Relaxed structures from a DFT study of an N dangling bond (backed by two Si) near the interface of nitrided SiO2 on Si(110)

They can include metastable forms and reference structures, such as a clean host or a free molecule. Learned potentials proposed many of the starting structures, and made any amorphous part.

A reaction's end (H6N8O68Si155), relaxed in r2SCAN:
237
Lattice="10.8886 0 0 0 11.5491 0 -0.726 -0.4287 31.4864" pbc="T T T"
Si 1.327 7.774 0.532
Si 2.541 5.648 0.68
Si 7.751 1.775 0.862
Si 7.965 5.517 0.932
Si 6.673 7.494 0.917
Si 2.811 9.534 0.878
Si 6.541 11.341 0.919
Si 7.96 9.454 1.021
Si 1.25 11.35 0.972
Si 2.353 1.891 1.068
Si 1.085 3.863 1.081
Si 6.507 3.703 1.155
Si 10.782 7.617 2.596
Si 9.323 1.78 2.692
Si 3.831 5.714 2.73
Si 9.352 5.717 2.812
Si 5.303 7.541 2.841
Si 3.793 1.774 2.94
Si 10.607 3.753 2.923
Si 3.963 9.477 2.89
Si 9.359 9.496 2.892
Si 5.222 11.429 2.865
Si 10.732 11.416 2.869
Si 5.105 3.74 2.972
Si 1.138 7.591 4.644
Si 7.978 1.808 4.667
Si 2.49 5.673 4.679
Si 7.978 5.683 4.744
Si 2.515 9.491 4.746
Si 1.149 3.729 4.783
Si 6.613 3.746 4.77
Si 6.614 7.579 4.781
Si 7.976 9.499 4.794
Si 1.154 11.421 4.812
Si 6.626 11.438 4.75
Si 2.491 1.795 4.862
Si 9.32 1.812 6.63
Si 3.87 5.658 6.617
Si 10.681 7.587 6.615
Si 3.898 1.809 6.733
Si 5.255 3.742 6.691
Si 10.683 3.736 6.693
Si 9.327 5.66 6.675
Si 5.233 7.581 6.679
Si 3.878 9.507 6.671
Si 9.316 9.503 6.718
Si 5.253 11.428 6.681
Si 10.67 11.426 6.709
Si 1.158 -0.114 8.618
Si 2.527 1.807 8.645
Si 7.961 1.807 8.57
Si 1.164 3.731 8.6
Si 6.607 3.739 8.607
Si 2.518 5.659 8.555
Si 7.968 5.663 8.605
Si 1.156 7.584 8.555
Si 6.595 7.579 8.604
Si 2.516 9.51 8.592
Si 7.957 9.502 8.636
Si 6.601 11.428 8.62
Si -0.201 -0.118 10.537
Si 9.328 1.805 10.499
Si -0.198 3.731 10.513
Si 5.238 3.737 10.516
Si 3.872 5.659 10.487
Si 9.331 5.661 10.532
Si -0.196 7.587 10.505
Si 5.231 7.585 10.517
Si 3.872 9.508 10.519
Si 5.239 -0.121 10.556
Si 3.885 1.806 10.568
Si 9.325 9.507 10.555
Si 7.956 1.798 12.418
Si 1.161 3.724 12.431
Si 6.607 3.727 12.421
Si 2.516 5.662 12.413
Si 1.156 7.589 12.444
Si 6.598 7.593 12.432
Si 1.16 -0.117 12.46
Si 6.601 -0.119 12.491
Si 2.529 1.796 12.498
Si 7.955 5.668 12.454
Si 2.525 9.514 12.451
Si 7.967 9.508 12.488
Si -0.27 3.72 14.292
Si 5.227 3.712 14.316
Si 3.918 5.659 14.304
Si -0.213 -0.117 14.369
Si 3.882 1.779 14.443
Si 9.288 1.78 14.352
Si 9.311 5.666 14.387
Si -0.207 7.591 14.381
Si 5.257 7.606 14.358
Si 3.911 9.54 14.363
Si 9.329 9.517 14.419
Si 5.294 -0.12 14.473
Si 1.111 3.735 16.149
Si 6.586 3.697 16.206
Si 2.496 5.624 16.153
Si 1.274 7.611 16.216
Si 6.682 7.633 16.238
Si 1.076 -0.132 16.333
Si 2.417 1.813 16.315
Si 7.949 1.794 16.298
Si 7.915 5.644 16.301
Si 2.545 9.571 16.263
Si 8.075 9.517 16.425
Si 6.616 -0.165 16.48
Si 3.924 5.643 17.97
Si 5.216 7.57 18.018
Si 5.228 3.721 18.093
Si -0.163 3.779 18.081
Si 9.428 5.708 18.081
Si 0.006 7.505 18.147
Si 3.743 1.791 18.243
Si 9.32 1.878 18.2
Si -0.265 -0.065 18.317
Si 3.79 9.39 18.252
Si 5.083 -0.093 18.353
Si 9.482 9.379 18.385
O 0.949 3.975 19.3
O 6.328 4.023 19.32
H 8.451 1.949 19.41
O 3.199 5.827 19.439
O 5.933 7.472 19.494
O 2.751 8.913 19.459
O 0.719 0.234 19.602
O 9.052 5.946 19.698
N 0.653 7.092 19.763
O 8.62 9.027 19.755
O 5.624 0.41 19.885
N 3.155 1.428 19.905
Si 1.847 8.072 20.54
Si 1.654 1.05 20.631
Si 10.278 6.34 20.73
Si 4.609 1.297 20.846
Si 1.04 3.912 20.926
Si 5.998 4.049 20.916
Si 3.439 5.681 21.038
O 4.956 2.85 21.131
Si 5.908 7.143 21.071
O 0.881 2.338 21.275
N 5.183 5.553 21.34
Si 8.543 8.461 21.281
O 1.095 9.236 21.394
O 2.502 4.42 21.454
O 7.421 7.326 21.534
N -0.237 4.88 21.585
O 7.338 3.576 21.714
N 2.817 7.164 21.698
O 9.835 7.571 21.702
O 2.001 0.108 21.883
O 5.137 8.303 21.908
O 8.306 9.771 22.174
O 4.654 0.663 22.324
O 8.246 0.914 22.328
Si 1.7 10.222 22.517
Si 7.81 2.433 22.794
Si 3.793 8.126 22.793
O 3.067 9.543 23.062
Si 8.043 11.031 23.125
Si 10.002 4.517 23.155
O 9.183 3.106 23.367
O 8.968 5.666 23.63
Si 5.513 0.76 23.695
O 6.483 2.108 23.734
O 0.655 10.432 23.698
O 6.532 11.043 23.721
O 0.473 4.509 24.047
H 2.236 2.22 24.192
O 4.209 7.559 24.257
H 1.657 1.821 24.427
O 9.044 10.864 24.375
O 6.738 6.854 24.507
O 4.433 0.673 24.904
Si 8.151 6.171 24.939
Si -0.349 10.625 24.917
Si 5.324 6.974 25.284
Si 0.921 5.202 25.427
O 0.79 6.837 25.401
O 4.828 5.51 25.7
O 9.041 7.312 25.658
O 0.036 0.408 25.758
O 2.388 4.653 25.838
H 7.873 5.047 25.842
O -0.214 9.314 25.865
Si -0.377 7.728 26.152
Si 4.132 -0.077 26.307
O 4.941 10.095 26.297
O -0.245 4.762 26.467
Si 3.825 4.68 26.621
O 5.548 7.726 26.716
O 2.598 11.076 26.712
O 4.626 3.279 26.829
Si -0.449 0.805 27.249
O 8.953 0.163 27.394
Si 5.607 9.171 27.43
O 4.731 0.8 27.517
O -0.459 2.386 27.489
O 7.126 9.684 27.646
O -0.283 7.448 27.744
Si -0.197 3.936 27.838
Si 4.841 2.29 28.098
O 3.574 5.318 28.096
Si 1.883 10.737 28.145
O 0.6 0.149 28.304
O 1.477 9.192 28.396
Si 8.191 10.661 28.357
O 1.258 4.165 28.482
O 9.592 4.543 28.857
O 4.793 9.208 28.86
O 6.203 2.291 28.974
Si 0.688 7.876 28.959
O 9.333 9.723 29.011
O 3.633 2.696 29.075
Si 2.314 5.216 29.121
O 1.762 6.716 29.243
O 2.95 11.048 29.34
O 7.433 -0.011 29.484
O 8.605 2.383 29.788
Si 7.255 1.527 29.975
Si 3.987 9.999 30.043
Si 9.126 3.843 30.237
H 2.725 0.974 30.524
N -0.115 8.022 30.492
Si 9.665 9.339 30.541
Si 3.435 3.103 30.627
N 2.643 4.646 30.706
O 8.062 4.793 31
O 3.111 9.051 31.037
O 4.969 10.877 30.975
N 2.64 1.729 31.199
O -0.498 3.538 31.17
H 5.07 7.101 31.197
O 8.272 8.936 31.233
O -0.57 10.66 31.234
O 4.886 3.362 31.271

A reaction's end (H6N8O68Si155), relaxed in r2SCAN:
237
Lattice="10.8886 0 0 0 11.5491 0 -0.726 -0.4287 31.4864" pbc="T T T"
Si 1.333 7.775 0.538
Si 2.555 5.654 0.696
Si 7.741 1.781 0.869
Si 7.953 5.555 0.933
Si 6.655 7.519 0.937
Si 2.815 9.537 0.883
Si 6.527 11.351 0.914
Si 7.955 9.468 1.02
Si 1.26 11.354 0.988
Si 2.347 1.908 1.068
Si 1.073 3.896 1.093
Si 6.519 3.724 1.159
Si 10.787 7.626 2.6
Si 9.322 1.785 2.695
Si 3.838 5.726 2.741
Si 9.359 5.725 2.804
Si 3.776 1.795 2.95
Si 10.608 3.756 2.939
Si 5.297 7.56 2.861
Si 3.955 9.49 2.901
Si 9.36 9.506 2.889
Si 5.206 11.446 2.861
Si 10.735 11.425 2.88
Si 5.106 3.749 2.971
Si 1.137 7.6 4.649
Si 7.977 1.815 4.67
Si 2.488 5.681 4.684
Si 7.981 5.692 4.737
Si 6.619 11.449 4.745
Si 1.147 3.737 4.798
Si 6.614 3.754 4.769
Si 6.618 7.589 4.789
Si 2.51 9.502 4.755
Si 7.975 9.511 4.792
Si 1.151 11.431 4.825
Si 2.488 1.805 4.877
Si 9.317 1.819 6.634
Si 3.87 5.665 6.62
Si 10.678 7.595 6.617
Si 3.9 1.817 6.742
Si 5.256 3.75 6.691
Si 10.678 3.744 6.703
Si 9.324 5.668 6.674
Si 5.234 7.588 6.684
Si 3.879 9.514 6.675
Si 9.313 9.512 6.719
Si 5.252 11.435 6.682
Si 10.667 11.435 6.718
Si 1.158 -0.108 8.624
Si 6.6 -0.115 8.621
Si 7.958 1.813 8.573
Si 1.163 3.737 8.606
Si 6.605 3.745 8.608
Si 2.517 5.665 8.557
Si 7.966 5.67 8.606
Si 1.154 7.59 8.556
Si 6.594 7.585 8.609
Si 2.514 9.516 8.594
Si 7.955 9.508 8.637
Si 2.526 1.813 8.651
Si -0.202 -0.114 10.541
Si 9.327 1.809 10.501
Si -0.199 3.735 10.517
Si 5.236 3.741 10.517
Si 3.87 5.664 10.489
Si 9.33 5.665 10.533
Si -0.197 7.591 10.507
Si 5.229 7.589 10.52
Si 3.87 9.512 10.521
Si 5.238 -0.117 10.556
Si 3.884 1.81 10.572
Si 9.325 9.511 10.556
Si 7.954 1.8 12.418
Si 1.16 3.726 12.433
Si 6.606 3.73 12.421
Si 2.515 5.664 12.414
Si 1.155 7.591 12.444
Si 6.597 7.595 12.434
Si 1.159 -0.114 12.463
Si 6.6 -0.117 12.491
Si 2.528 1.798 12.5
Si 7.954 5.67 12.454
Si 2.524 9.516 12.452
Si 7.965 9.51 12.488
Si -0.271 3.719 14.293
Si 5.225 3.711 14.316
Si 3.917 5.659 14.304
Si -0.214 -0.117 14.372
Si 3.881 1.779 14.444
Si 9.287 1.78 14.352
Si 9.31 5.666 14.387
Si -0.208 7.591 14.381
Si 5.256 7.606 14.36
Si 3.911 9.54 14.361
Si 9.328 9.517 14.418
Si 5.293 -0.12 14.472
Si 1.109 3.734 16.151
Si 6.584 3.695 16.205
Si 2.494 5.622 16.152
Si 1.273 7.609 16.214
Si 6.684 7.63 16.237
Si 1.074 -0.133 16.336
Si 2.414 1.812 16.314
Si 7.948 1.792 16.298
Si 7.915 5.641 16.3
Si 2.543 9.57 16.259
Si 8.075 9.515 16.424
Si 6.615 -0.166 16.478
Si 3.923 5.639 17.967
Si 5.219 7.565 18.015
Si 5.225 3.716 18.09
Si -0.165 3.774 18.082
Si 9.427 5.703 18.081
Si 0.005 7.499 18.145
Si 3.738 1.786 18.241
Si 9.318 1.874 18.2
Si 3.794 9.385 18.242
Si -0.267 -0.069 18.32
Si 5.081 -0.096 18.349
Si 9.481 9.374 18.382
O 0.946 3.968 19.303
O 6.327 4.019 19.316
H 8.449 1.946 19.41
O 3.199 5.821 19.437
O 2.757 8.898 19.447
O 5.927 7.469 19.494
O 0.711 0.232 19.609
O 9.053 5.94 19.698
O 8.615 9.016 19.746
N 0.653 7.082 19.759
O 5.621 0.406 19.881
N 3.149 1.421 19.903
Si 1.852 8.063 20.529
Si 1.649 1.047 20.635
Si 10.277 6.337 20.73
Si 4.605 1.293 20.84
Si 1.038 3.91 20.928
Si 5.996 4.042 20.912
Si 3.439 5.675 21.036
O 4.951 2.846 21.124
Si 5.906 7.135 21.071
O 0.879 2.337 21.282
N 5.182 5.546 21.338
Si 8.536 8.453 21.274
O 1.102 9.236 21.369
O 2.501 4.417 21.453
O 7.421 7.312 21.529
N -0.238 4.878 21.589
O 7.334 3.567 21.709
N 2.818 7.159 21.694
O 9.834 7.571 21.698
O 1.993 0.11 21.893
O 5.139 8.296 21.912
O 8.282 9.765 22.158
O 4.646 0.658 22.317
O 8.239 0.905 22.33
Si 1.697 10.213 22.504
Si 7.803 2.425 22.792
Si 3.792 8.121 22.791
O 3.063 9.538 23.055
Si 8.028 11.019 23.12
Si 9.997 4.507 23.156
O 9.175 3.099 23.365
O 8.968 5.659 23.634
Si 5.501 0.758 23.689
O 6.473 2.104 23.73
O 0.632 10.393 23.67
O 6.518 11.039 23.717
O 0.467 4.482 24.052
O 4.204 7.557 24.259
O 9.027 10.829 24.367
O 6.729 6.839 24.508
O 4.414 0.673 24.895
Si 8.147 6.167 24.94
Si -0.358 10.61 24.894
Si 5.316 6.971 25.288
Si 0.913 5.183 25.431
O 0.779 6.819 25.407
O 9.034 7.318 25.648
O 0.027 0.418 25.696
O 4.81 5.512 25.712
O 2.378 4.627 25.839
H 7.878 5.047 25.85
O -0.207 9.312 25.861
Si -0.382 7.725 26.15
Si 4.147 -0.093 26.296
O 5.012 10.114 26.287
O -0.246 4.74 26.475
Si 3.812 4.671 26.627
O 5.547 7.726 26.716
O 2.627 11 26.685
O 4.621 3.275 26.837
Si -0.45 0.781 27.197
O 8.956 0.131 27.355
Si 5.624 9.168 27.434
O 4.703 0.797 27.516
O -0.479 2.357 27.487
O -0.306 7.447 27.744
O 7.142 9.658 27.691
Si -0.215 3.908 27.842
Si 4.835 2.283 28.102
O 3.544 5.299 28.101
Si 1.895 10.686 28.114
O 0.604 0.083 28.211
O 1.5 9.143 28.395
Si 8.212 10.657 28.361
O 1.238 4.111 28.505
O 9.572 4.546 28.841
O 4.781 9.212 28.847
O 6.206 2.276 28.963
Si 0.672 7.853 28.961
O 9.362 9.735 29.022
O 3.639 2.687 29.096
Si 2.289 5.179 29.131
O 1.716 6.669 29.249
O 2.932 11.037 29.329
O 7.483 0.012 29.485
O 8.583 2.439 29.849
Si 7.255 1.539 29.987
Si 3.98 10 30.035
H 0.488 1.609 30.081
Si 9.081 3.922 30.247
H -0.175 1.371 30.305
N -0.119 8.014 30.499
H 2.812 0.967 30.589
Si 3.469 3.109 30.648
Si 9.664 9.333 30.554
N 2.637 4.629 30.719
O 7.985 4.878 30.954
O 3.116 9.056 31.042
O 4.971 10.882 30.957
O -0.57 3.723 31.24
H 5.054 7.116 31.215
O 8.257 8.936 31.223
N 2.73 1.721 31.265
O 4.927 3.412 31.255
O -0.578 10.643 31.27

A reaction's end (H6N8O68Si155), relaxed in r2SCAN:
237
Lattice="10.8886 0 0 0 11.5491 0 -0.726 -0.4287 31.4864" pbc="T T T"
Si 1.331 7.773 0.539
Si 2.552 5.652 0.696
Si 7.739 1.779 0.87
Si 7.95 5.554 0.933
Si 6.652 7.517 0.938
Si 2.813 9.535 0.883
Si 6.525 11.349 0.914
Si 7.953 9.466 1.021
Si 1.257 11.352 0.989
Si 2.344 1.907 1.069
Si 1.07 3.894 1.093
Si 6.516 3.723 1.159
Si 10.784 7.624 2.6
Si 9.32 1.783 2.696
Si 3.836 5.724 2.742
Si 9.357 5.723 2.804
Si 10.606 3.754 2.939
Si 5.294 7.558 2.862
Si 3.952 9.488 2.901
Si 9.358 9.505 2.89
Si 5.204 11.444 2.862
Si 10.733 11.424 2.881
Si 3.773 1.793 2.95
Si 5.104 3.747 2.971
Si 1.134 7.598 4.65
Si 7.975 1.813 4.67
Si 2.485 5.679 4.684
Si 7.979 5.689 4.738
Si 6.617 11.447 4.745
Si 1.144 3.735 4.799
Si 6.612 3.752 4.769
Si 6.616 7.587 4.79
Si 2.507 9.5 4.755
Si 7.973 9.509 4.793
Si 1.149 11.429 4.826
Si 2.486 1.803 4.878
Si 9.314 1.817 6.635
Si 3.868 5.663 6.62
Si 10.676 7.593 6.617
Si 3.897 1.815 6.742
Si 5.254 3.748 6.691
Si 10.676 3.742 6.704
Si 9.322 5.666 6.675
Si 5.232 7.586 6.684
Si 3.876 9.512 6.676
Si 9.311 9.51 6.719
Si 5.25 11.433 6.683
Si 10.665 11.433 6.719
Si 1.156 -0.11 8.624
Si 6.597 -0.117 8.621
Si 7.956 1.811 8.574
Si 1.161 3.734 8.607
Si 6.603 3.743 8.609
Si 2.515 5.663 8.558
Si 7.964 5.668 8.607
Si 1.152 7.588 8.557
Si 6.591 7.582 8.609
Si 2.512 9.514 8.595
Si 7.953 9.505 8.638
Si 2.524 1.811 8.652
Si -0.204 -0.116 10.541
Si 9.325 1.807 10.502
Si -0.201 3.733 10.518
Si 5.234 3.74 10.518
Si 3.868 5.662 10.49
Si 9.328 5.663 10.533
Si -0.199 7.589 10.507
Si 5.227 7.587 10.521
Si 3.868 9.51 10.522
Si 5.236 -0.119 10.557
Si 3.882 1.808 10.572
Si 9.323 9.509 10.556
Si 7.952 1.798 12.419
Si 1.158 3.725 12.434
Si 6.604 3.728 12.422
Si 2.513 5.662 12.415
Si 1.153 7.589 12.445
Si 6.595 7.593 12.435
Si 1.157 -0.116 12.464
Si 6.598 -0.119 12.491
Si 2.526 1.796 12.501
Si 7.952 5.668 12.455
Si 2.522 9.514 12.453
Si 7.963 9.509 12.488
Si -0.273 3.718 14.293
Si 5.223 3.71 14.316
Si 3.915 5.658 14.305
Si -0.216 -0.118 14.372
Si 3.879 1.777 14.445
Si 9.285 1.778 14.353
Si 9.308 5.664 14.387
Si -0.21 7.59 14.381
Si 5.254 7.605 14.36
Si 3.908 9.539 14.362
Si 9.326 9.516 14.419
Si 5.291 -0.121 14.473
Si 1.107 3.733 16.151
Si 6.582 3.694 16.206
Si 2.492 5.621 16.153
Si 1.271 7.608 16.215
Si 6.682 7.629 16.238
Si 1.072 -0.134 16.337
Si 2.412 1.811 16.314
Si 7.946 1.791 16.298
Si 7.913 5.64 16.301
Si 2.541 9.569 16.26
Si 8.073 9.514 16.424
Si 6.614 -0.167 16.479
Si 3.921 5.638 17.968
Si 5.217 7.564 18.015
Si 5.223 3.716 18.091
Si -0.167 3.773 18.083
Si 9.425 5.702 18.082
Si 0.003 7.499 18.145
Si 3.736 1.785 18.242
Si 9.316 1.873 18.201
Si 3.792 9.384 18.243
Si -0.269 -0.069 18.321
Si 5.079 -0.097 18.349
Si 9.479 9.373 18.383
O 0.944 3.968 19.304
O 6.325 4.018 19.317
H 8.447 1.945 19.411
O 3.197 5.82 19.438
O 2.756 8.897 19.448
O 5.925 7.468 19.495
O 0.71 0.231 19.61
O 9.051 5.94 19.699
O 8.613 9.015 19.747
N 0.652 7.082 19.76
O 5.619 0.406 19.881
N 3.147 1.421 19.904
Si 1.85 8.063 20.53
Si 1.647 1.047 20.636
Si 10.276 6.337 20.731
Si 4.603 1.292 20.841
Si 1.037 3.909 20.929
Si 5.994 4.042 20.913
Si 3.437 5.675 21.037
O 4.949 2.846 21.125
Si 5.905 7.135 21.071
O 0.877 2.337 21.283
N 5.18 5.545 21.339
Si 8.535 8.453 21.275
O 1.1 9.235 21.37
O 2.499 4.416 21.454
O 7.419 7.311 21.53
N -0.24 4.878 21.59
O 7.332 3.566 21.71
N 2.816 7.158 21.695
O 9.833 7.571 21.699
O 1.991 0.11 21.894
O 5.138 8.295 21.912
O 8.281 9.764 22.159
O 4.644 0.657 22.318
O 8.237 0.904 22.331
Si 1.695 10.213 22.505
Si 7.801 2.424 22.793
Si 3.79 8.121 22.792
O 3.061 9.538 23.055
Si 8.026 11.018 23.121
Si 9.995 4.506 23.157
O 9.172 3.098 23.365
O 8.966 5.658 23.634
Si 5.499 0.757 23.689
O 6.471 2.103 23.731
O 0.63 10.392 23.671
O 6.516 11.038 23.718
O 0.465 4.482 24.053
O 4.202 7.557 24.259
O 9.025 10.828 24.368
O 6.727 6.837 24.509
O 4.412 0.672 24.895
Si 8.145 6.166 24.94
Si -0.36 10.609 24.895
Si 5.314 6.969 25.288
Si 0.911 5.182 25.432
O 0.777 6.817 25.408
O 9.032 7.317 25.648
O 0.026 0.417 25.697
O 4.808 5.511 25.712
O 2.376 4.625 25.84
H 7.877 5.046 25.851
O -0.209 9.311 25.862
Si -0.385 7.724 26.15
Si 4.144 -0.095 26.297
O 5.01 10.113 26.287
O -0.248 4.739 26.475
Si 3.809 4.67 26.627
O 5.545 7.725 26.716
O 2.625 10.998 26.686
O 4.619 3.274 26.837
Si -0.452 0.78 27.197
O 8.954 0.129 27.356
Si 5.622 9.167 27.434
O 4.7 0.796 27.517
O -0.482 2.356 27.488
O -0.309 7.446 27.744
O 7.141 9.657 27.692
Si -0.217 3.906 27.843
Si 4.832 2.281 28.102
O 3.542 5.297 28.102
Si 1.893 10.684 28.114
O 0.602 0.082 28.212
O 1.497 9.142 28.396
Si 8.21 10.655 28.362
O 1.236 4.11 28.505
O 9.57 4.546 28.841
O 4.779 9.211 28.847
O 6.203 2.275 28.963
Si 0.67 7.852 28.962
O 9.36 9.733 29.023
O 3.636 2.686 29.096
Si 2.287 5.177 29.131
O 1.713 6.668 29.25
O 2.929 11.036 29.33
O 7.481 0.011 29.485
O 8.58 2.439 29.849
Si 7.252 1.538 29.988
Si 3.978 9.999 30.036
H 0.481 1.595 30.079
Si 9.078 3.921 30.247
H -0.185 1.374 30.312
N -0.122 8.012 30.5
H 2.807 0.966 30.589
Si 3.466 3.107 30.648
Si 9.661 9.331 30.555
N 2.635 4.628 30.719
O 7.982 4.878 30.954
O 3.115 9.055 31.043
O 4.97 10.88 30.957
O -0.572 3.722 31.24
H 5.051 7.114 31.216
O 8.254 8.934 31.223
N 2.725 1.72 31.265
O 4.924 3.409 31.255
O -0.581 10.641 31.272
